r²SCAN gives hydrogen interstitial in melt-quenched amorphous InGaZnO4 (270 K/ps) (hydroxyl O bridging Zn at 1.94 Å, Ga at 2.13 Å and In at 2.39 Å, 1.71 Å between H and the next-closest O, defect in the -1 state) (remark: a learned potential made the glass; this method's wavenumbers just missed their lab check) an O-H stretching frequency in the harmonic approximation of 3197 cm-1, an interatomic distance of the O–H bond of 0.991 Å and a net Bader charge of H of 0.60 e.